Calculations on a neutral vacancy on the Co sublattice (V_Co) (next to 12 Co) in TaCo7 [Fm-3m, No. 225] (32-atom supercell) with DFT-PBEsol yield a density of states within about 0.4 eV of the Fermi level of 1.176 states/eV per atom, a spin polarisation near the Fermi level of -50.52 % and a largest spin moment on one atom of 1.904 μB. Calculations on substitutional Nb on the Mo site (Nb_Mo) in tetragonal MoGe2 (1 of 9 replaced) with HISS yield a density of states within about 0.4 eV of the Fermi level of 0.166 states/eV per atom. Calculations on Al3Ga5P4As4 [P-1] with DFT (LDA) yield a density of states within about 0.4 eV of the Fermi level of 0.359 states/eV per atom. With vdW-DF-C09, we obtain for a neutral vacancy on the Se sublattice (V_Se) in a sheet of PtPdTe3Se (24-atom supercell) a density of states within about 0.4 eV of the Fermi level of 0.456 states/eV per atom. Calculations on substitutional Sr on the Zr site (Sr_Zr) in CdI2-type ZrTe2 (1 of 9 replaced) with LDA (VWN) (remark: doubtful) yield a density of states within about 0.4 eV of the Fermi level of 0.334 states/eV per atom. With DFT-PBEsol, we obtain for hcp Ru [P63/mmc] a density of states within about 0.4 eV of the Fermi level of 0.787 states/eV per atom. Calculations on Ti substituting for Zr in ZrNbCu2Si4 [P4mm] (1 in 4) with DFT-r2SCAN yield a density of states within about 0.4 eV of the Fermi level of 0.211 states/eV per atom. With SOGGA, we obtain for La2PtCuGe4 [C2, No. 5] a density of states within about 0.4 eV of the Fermi level of 0.360 states/eV per atom. Calculations on substitutional Ge on the Nb site (Ge_Nb) in NbB2 [P-3m1, No. 164] (1 of 18 replaced) with DFT-HSE06 yield a density of states within about 0.4 eV of the Fermi level of 0.270 states/eV per atom. With DFT-r2SCAN, we obtain for CuFeSe2 [P-42m, No. 111] a density of states within about 0.4 eV of the Fermi level of 0.180 states/eV per atom and a largest spin moment on one atom of 3.439 μB. Calculations on Ni3InSnSe2 [R-3m, No. 166] with HISS yield a density of states within about 0.4 eV of the Fermi level of 0.271 states/eV per atom. Calculations on a neutral vacancy on the In sublattice (V_In) in Y10In3Sn3 [P-62m, No. 189] (32-atom supercell) with r2SCAN+rVV10 yield a density of states within about 0.4 eV of the Fermi level of 0.725 states/eV per atom. With DFT-HSE06, we obtain for substitutional K on the Ba site (K_Ba) in BaPdAuGe2 [Cmme, No. 67] (1 of 6 replaced) a density of states within about 0.4 eV of the Fermi level of 0.406 states/eV per atom. Calculations on Pt3Cu2Al3 [P4mm, No. 99] with optB88-vdW yield a density of states within about 0.4 eV of the Fermi level of 0.367 states/eV per atom. With optPBE-vdW, we obtain for Y6N5F [C2/m] a density of states within about 0.4 eV of the Fermi level of 0.212 states/eV per atom. Calculations on substitutional Ga on the Sn site (Ga_Sn) in Zr5AgSn3 [P6_3/mcm, No. 193] (16.7% Ga-doped) with r2SCAN+SOC yield a density of states within about 0.4 eV of the Fermi level of 0.672 states/eV per atom. Calculations on neutral Ni on the Al site (Ni_Al) (next to 3 Ni) in NiAgAl3 [R3m, No. 160] (35-atom supercell) with DFT-HSE06 yield a density of states within about 0.4 eV of the Fermi level of 0.367 states/eV per atom. With HSE06+D3(BJ), we obtain for neutral Mo on the vanadium site (Mo_V) (next to 2 S and 4 Se) in MoVS3Se [Pmm2, No. 25] (24-atom supercell) (remark: doubtful: the cells may be in different spin or electronic states, so their differences needn't come from the stated change) a density of states within about 0.4 eV of the Fermi level of 0.283 states/eV per atom. Calculations on Zr substituting for Y (10-fold site) in Y3Pd2 [R-3] (1 in 18) with SG4 yield a density of states within about 0.4 eV of the Fermi level of 1.037 states/eV per atom. With DFT-HSE06, we obtain for Lu5ScAl2N [I4mm, No. 107] a density of states within about 0.4 eV of the Fermi level of 0.653 states/eV per atom and an energy of mixing from Sc6Al2N and Lu6Al2N in the Fm-3m structure of 5.713 meV/atom. Calculations on ordered Hf0.125Zr0.875N [C2/m, No. 12] with DFT-PBEsol yield a density of states within about 0.4 eV of the Fermi level of 0.327 states/eV per atom. With HSEsol, we obtain for substitutional Bi on the Sn site (Bi_Sn) in Mg7Sn [I4/mmm, No. 139] (1 of 9 replaced) a density of states within about 0.4 eV of the Fermi level of 0.339 states/eV per atom. Calculations on ZrSi2 [C2/c, No. 15] with optB88-vdW yield a density of states within about 0.4 eV of the Fermi level of 0.273 states/eV per atom. Calculations on substitutional Sn on the Ga site (Sn_Ga) in LaIr2Ga2 [I4/mmm, No. 139] (1 of 10 replaced) with DFT-r2SCAN yield a density of states within about 0.4 eV of the Fermi level of 0.429 states/eV per atom. Calculations on Mg2ZrIr3 [Cmmm] with DFT-r2SCAN yield a density of states within about 0.4 eV of the Fermi level of 0.264 states/eV per atom. Calculations on substitutional Si on the B site (Si_B) (site 2 of 2) in InB4Sb5 [Cm, No. 8] (1 of 12 replaced) with DFT-HSE06 yield a density of states within about 0.4 eV of the Fermi level of 0.147 states/eV per atom. Calculations on substitutional Pb on the Ag site (Pb_Ag) (next to 8 Ag and 4 Ga) in Ag6GaSn [P4/mmm, No. 123] (1 of 24 replaced) with DFT-PBEsol (remark: doubtful) yield a density of states within about 0.4 eV of the Fermi level of 0.300 states/eV per atom. With HSE03, we obtain for Ni substituting for Cr in WCr2 [Fd-3m] (1 in 16) a density of states within about 0.4 eV of the Fermi level of 0.840 states/eV per atom. With LDA+SOC, we obtain for Nb2VS6 [P-31m, No. 162] a density of states within about 0.4 eV of the Fermi level of 0.605 states/eV per atom, a largest spin moment on one atom of 0.825 μB and a largest orbital moment on one atom, in size of 0.015 μB. With WC, we obtain for La3RuTe2 [I4/mmm] a density of states within about 0.4 eV of the Fermi level of 0.496 states/eV per atom. Calculations on Ti2InN MAX phase with SCAN+rVV10 yield a density of states within about 0.4 eV of the Fermi level of 0.505 states/eV per atom. Calculations on neutral O in an interstitial position (O_i) in Ti9ZnIn2 [P4/mmm, No. 123] (24-atom supercell) with DFT (LDA) yield a density of states within about 0.4 eV of the Fermi level of 1.179 states/eV per atom.